Crystal & Space group & System & Theory & Remark & Result \\
\hline
Co$_2$Ir$_3$W & C2/m, No. 12 & - & DFT (PBEsol) & - & density of states within about 0.2 eV of the Fermi level 1.136 states/eV per atom; spin polarisation near the Fermi level -21.56 %; shear modulus (Hill average) 174.0 GPa; Young's modulus (Hill average) 440.3 GPa; largest spin moment on one atom 1.088 μB; Poisson's ratio (Hill average) 0.266 \\
Cr$_5$W$_4$ & I4/mmm, No. 139 & neutral O interstitial, 27-atom cell & hybrid DFT (HSE06) & - & density of states within about 0.4 eV of the Fermi level 0.443 states/eV per atom \\
CrAg$_2$O$_2$ & - & (10-10) thin film, about 10 Å thick, with Au for the outermost Ag & vdW-DF-cx & doubtful & work function 4.91 eV \\
ZnZr$_4$Mg (110) surface & P4/mmm, No. 123 & 4.4 Å film & DFT (PBEsol) & - & density of states within about 0.2 eV of the Fermi level 1.373 states/eV per atom \\
ZrHfLa$_4$O$_{10}$ & Amm2, No. 38 & neutral Hf interstitial, 48-atom cell & hybrid DFT (HSE06) & - & calculated widest gap near the Fermi level 3.804 eV; calculated gap between filled and empty levels 1.036 eV \\
lithium hexachloroiridate(IV) (Li₂IrCl₆) & R3̄, rhombohedral & 2D sheet, 1 layer & hybrid DFT (HSE06) & - & net magnetic moment 0.11 μB/atom \\
Ca$_{12}$EuSr & R-3, No. 148 & - & hybrid DFT (HSE06) & - & calculated band gap 0.00 eV \\
U$_2$PN$_2$ & P-3m1, No. 164 & substitutional Sb impurity at the P site, 1 in 6 & DFT (r2SCAN) & - & density of states within about 0.4 eV of the Fermi level 0.855 states/eV per atom; spin polarisation near the Fermi level 85.77 %; net spin moment of the cell 18 μB; largest spin moment on one atom 1.569 μB \\
Cs$_2$SeF$_2$Cl$_4$ & I4/mmm, No. 139 & substitutional Sb impurity at the Se site, 1 in 4 & DFT (PBEsol) & - & net spin moment of the cell 1 μB; largest spin moment on one atom 0.166 μB \\
Pt$_2$YGe & Pnma, No. 62 & - & DFT (PBEsol) & - & elastic Debye temperature 269.4 K \\
Al$_3$Pt$_2$ & P-3m1, No. 164 & substitutional vanadium impurity at the Al site (11-fold site), 1 in 27 & DFT (r2SCAN) & doubtful & substitution energy 1.57 eV \\
mercury selenide (HgSe) & Pmn2$_1$, No. 31 & (100) face, 15.8 Å film & hybrid DFT (HSE06) & - & mean distance to the nearest neighbour 2.571 Å; distance between the film's outermost nuclei 16.00 Å; shortest distance between two atoms 2.562 Å \\
L12 Fe$_3$Ge & - & substitutional Zr impurity at the Fe site, 16.7% Zr & DFT-LDA & - & density of states within about 0.4 eV of the Fermi level 0.864 states/eV per atom; spin polarisation near the Fermi level 3.07 %; net spin moment of the cell 3.905 μB; largest spin moment on one atom 2.422 μB \\
Pt$_6$CrHf & P4/mmm, No. 123 & neutral Cr vacancy, 32-atom cell, from the pure elements & PET-OMat-S (machine-learned potential) & - & formation energy 1.23 eV \\
AuCaAs & P6$_3$mc, No. 186 & neutral Au vacancy, 24-atom cell, from the pure elements & SCAN+rVV10 & doubtful & formation energy 0.93 eV \\
Al$_4$Ga$_3$MgSr$_2$ & C222, No. 21 & substitutional Si impurity at the Ga site (5-fold site), 1 in 9 & BLYP & - & density of states within about 0.4 eV of the Fermi level 0.288 states/eV per atom \\
tetragonal yttrium dicarbide & I4/mmm, No. 139 & substitutional Cl impurity at the C site, 1 in 16 & DFT (r2SCAN) & - & substitution energy 1.41 eV \\
AlGa$_2$ScO$_6$ (001) surface & C2/c, No. 15 & 5.2 Å film & DFT-LDA & - & calculated smallest direct gap 2.619 eV \\
BiPd$_3$ (100) surface & Pmma, No. 51 & 11.7 Å film & DFT (r2SCAN) & - & work function 4.52 eV \\
BaSb$_3$ & C2/m, No. 12 & substitutional Ge impurity at the Sb site (3-fold site), 1 in 24 & SOGGA & - & density of states within about 0.4 eV of the Fermi level 0.246 states/eV per atom \\
SnMg$_2$SrSi (100) surface & I4mm, No. 107 & 9.2 Å film & PET-MAD-S 1.6 (machine-learned potential) & - & surface energy 0.94 J/m2 \\
Cd6Hg2PS7 & Imm2 & far pair & DFT (r2SCAN) & doubtful & interaction energy of the pair (negative for attraction) -0.573 eV \\
AlAuNb (110) surface & I4mm, No. 107 & 8.4 Å film & DFT (PBEsol) & - & work function 4.31 eV \\
Ni$_3$Pt$_2$Fe$_2$ (101) surface & I4/mmm, No. 139 & 7.8 Å film & DFT (r2SCAN) & - & work function 4.52 eV \\
AlInAsSb (100) surface & Pmmn, No. 59 & 12.5 Å film & hybrid DFT (HSE06) & doubtful: it includes the strain energy of another functional's geometry & surface energy 0.29 J/m2 \\
Rh$_2$BaSb & R-3m, No. 166 & substitutional Ge impurity at the Sb site, 1 in 8 & MACE-MPA-0 (machine-learned potential) & - & substitution energy 0.22 eV \\
SnSb$_2$Te$_4$ & R-3m, No. 166 & substitutional Au impurity at the Sb site, 1 in 8 & hybrid DFT (HSE06) & - & calculated widest gap near the Fermi level 0.486 eV; calculated gap between filled and empty levels 0.000 eV \\
Ta5Pt3 & Cmmm & - & vdW-DF3-opt2 & doubtful: it includes the strain energy of another functional's geometry & formation energy -0.47 eV/atom \\
Ba2YAg3Bi4 & P-4m2 & neutral Y-on-Ba antisite, 30-atom cell & TM & - & density of states within about 0.4 eV of the Fermi level 0.433 states/eV per atom \\
Pd3CuZn & Cmcm & - & DFT (PBEsol) & - & volume 13.6 Å³/atom \\
Tl$_5$LaS$_4$ & C2/m, No. 12 & - & GW (G0W0 from PBEsol) & - & calculated band gap 1.25 eV \\
Sn$_2$Zn$_3$CdO$_8$ & R-3m, No. 166 & neutral Cd-on-Sn antisite, 28-atom cell & r²SCAN+D3(BJ) & - & net spin moment of the cell 2 μB; largest spin moment on one atom 0.396 μB \\